DFT results

According to DFT (r2SCAN), Sn on the Ta site in TaMoN [P4/nmm, No. 129] (substituted fraction x = 1/8) has a D(E) averaged from about 0.4 eV below to about 0.4 eV above EF of 0.286 states/eV per atom.

According to MGGAC, NbCoAl [Amm2] has a D(E) averaged from about 0.4 eV below to about 0.4 eV above EF of 0.860 states/eV per atom.

According to r2SCAN+rVV10, V₇Ru [Im3̄m, No. 229] has a D(E) averaged from about 0.4 eV below to about 0.4 eV above EF of 1.264 states/eV per atom.

At the mBEEF level, RhBi₂ [P2₁/c, No. 14] shows a D(E) averaged from about 0.4 eV below to about 0.4 eV above EF of 0.325 states/eV per atom.